{"formula": "Ir2OSnTi3", "sg": "Fd-3m", "xc": "r2SCAN", "density [g/cm³]": 10.75, "energy above competing phases [meV/atom]": 79, "cohesive energy [eV/atom]": 6.22, "states at Fermi level [per eV per atom]": 0.29}
{"formula": "GeSi2O6", "sg": "C2/c", "xc": "HSE06", "calculated least direct gap [eV]": 6.79}
{"formula": "Ba2O6PdTi(210) surface", "sg": "Fm-3m", "xc": "r2SCAN+rVV10", "surface energy [J/m²]": 1.5}
{"formula": "MoO2Cl2 (dichlorodioxomolybdenum(VI))", "sg": "Cmc2_1", "xc": "r2SCAN+rVV10", "shear modulus [GPa]": 15, "Young's modulus [GPa]": 35}
{"formula": "SrBi2O4", "sg": "C2/m", "xc": "r2SCAN+rVV10", "net moment [μB per atom]": 0.0}
{"formula": "O17V2W4", "sg": "C2/m", "xc": "r2SCAN", "volume [Å³ per atom]": 16}
{"formula": "Ac5Si3", "sg": "P6_3/mcm", "xc": "r2SCAN", "remark": "the magnetic order is undecided", "net moment [μB per atom]": 0.1}
{"formula": "AgBa2O6Ru", "sg": "Pmc2_1", "xc": "r2SCAN", "volume [Å³ per atom]": 14}
{"formula": "CrN17O7Zr15(01-1) surface", "sg": "P1", "xc": "r2SCAN", "surface energy [J/m²]": 1.6}
{"formula": "Cu19As2", "sg": "P-3", "case": "(10-10) surface", "xc": "r2SCAN", "surface energy [J/m²]": 1.4}
{"formula": "RhInSn", "sg": "F-43m", "xc": "PBEsol", "energy of formation [eV per atom]": -0.4}
{"formula": "Ni3CoO6", "sg": "Ia-3", "xc": "r2SCAN", "volume [Å³ per atom]": 9}
{"formula": "AlNaTe2(101) surface", "sg": "I-42d", "case": "against: water", "xc": "band alignment in G0W0 (on r2SCAN's bands)", "remark": "from the mean of two faces 0.4 eV apart; about 0.4 eV more on a face of like energy", "margin for making hydrogen at pH 7 by G0W0 [eV]": 1.11}
{"formula": "AlBa2Cu4Si", "sg": "P-3m1", "xc": "r2SCAN", "mean surface energy of the equilibrium shape [J/m²]": 0.87, "share of the equilibrium shape on its main form of face [%]": 28, "flatness of the equilibrium shape": 1.1, "elongation of the equilibrium shape": 1, "sphericity of the equilibrium shape": 0.96, "formation energy of a 5 nm particle [eV per atom]": -0.106}
{"formula": "Au4Ni11Pd6", "sg": "C2/m", "xc": "r2SCAN", "volume [Å³ per atom]": 13}
{"formula": "As4CdGa2Si", "sg": "I-42m", "xc": "r2SCAN", "net moment [μB per atom]": 0.0}